Computed values

With DFT (r2SCAN), we obtain for Ba2Sr3Ni2Sc4Si2O10 (I4/mmm) (face: (0 0 1)) a surface energy of the lowest termination of (001) of 1.04 J/m² and a work function of the lowest termination of (001) of 1.80 eV.
Calculations on tetragonal BaCaPd4Si4 (No. 123) (face: (0 0 1)) with DFT (r2SCAN) yield a surface energy of the lowest termination of (001) of 0.51 J/m² and a work function of the lowest termination of (001) of 2.34 eV.
Calculations on RaAl3Si (P4/nmm) (face: (0 0 1)) with DFT (r2SCAN) yield a surface energy of the lowest termination of (001) of 0.35 J/m² and a work function of the lowest termination of (001) of 1.86 eV.
Calculations on tetragonal CsYRu4Ge2As2 (No. 123) (face: (0 0 1)) with DFT (r2SCAN) yield a surface energy of the lowest termination of (001) of 0.12 J/m² and a work function of the lowest termination of (001) of 2.09 eV.
Calculations on Zr2Be2C3 (R-3m) (face: (0 0 1)) with DFT (r2SCAN) yield a surface energy of the lowest termination of (001) of 2.00 J/m² and a work function of the lowest termination of (001) of 3.95 eV.
With r2SCAN+rVV10, we obtain for zinc-blende aluminum arsenide (No. 216) (face: (0 0 1)) a surface energy of the lowest termination of (001) of 1.33 J/m².
With DFT (r2SCAN), we obtain for tetragonal Zr8Ru2N5 (No. 123) (face: (0 0 1)) a surface energy of the lowest termination of (001) of 1.29 J/m² and a work function of the lowest termination of (001) of 1.89 eV.